When the ligand transfer F* + B(CH3)3 → CH3* + BF(CH3)2, which hands CH3 to a top Zr atom (originally bonded to 6 F) on ZrF$_{4}$ (β polymorph), ($\bar{1}$11) surface (periodic surface cell, 1.80 nm² in area) is calculated with r2SCAN+rVV10, the Bader charge of the reacting Zr atom at the transition state is 2.78 e, the Bader charge of the reacting F atom at the transition state is -0.84 e, the Bader charge of the reacting B atom at the transition state is 2.16 e and the Bader charge of the reacting C atom at the transition state is -0.52 e.